Calculated properties

We ran r2SCAN meta-GGA on SrRuIrAs₂(001) (I4̄m2) (terminated by half a layer of Sr over As) and found that its γ_surf is 0.68 J m⁻². We ran r2SCAN meta-GGA on the (001) surface of mcbirneyite (Cu₃V₂O₈) (terminated by O over O and Cu) and found that its γ_surf is 0.60 J m⁻².